Compound; Case; Theory; Remark; Binding energy Eb of the zinc 2p3/2 level with respect to the vacuum level of the surface without adsorbates (calibrated to one measured line) [eV]
fluorinated wurtzite ZnO(10-10), with 11.9 F per nm²; "surface Zn atom (bonded to 2 F and 2 O, and to Cl of the adsorbate; 1.3 Å below the adsorbate-free surface's top heavy atom) beside reacted TiCl4 (split into Cl3Ti (on F, O and Zn) and Cl (on Zn)), coverage 0.75 per nm²"; PBEsol ΔSCF on r2SCAN+rVV10 geometries; "its lab check passed, but had no case like this; the surface is metastable, as it has a lower form; its calibration, in a metal, may not carry over; other products may be lower"; 1028.28